DFT results

crystal	system	method	remark	Ir-C distance in the transition state (breaking bond) [Å]	magnitude of the transition state's imaginary frequency (rigid slab) [cm-1]	net Bader charge on the adsorbate in the transition state [e]	zero-point correction to the forward barrier [eV]
reaction Ir(EtCp)(chd)* → Ir(chd)* + (EtCp)* on Ir(111) precovered with 5.0 O per nm²	1.61 nm² cell, chd: 1,3-cyclohexadiene	rev-vdW-DF2	DFT didn't follow the whole path	2.26	53	0.45	-0.13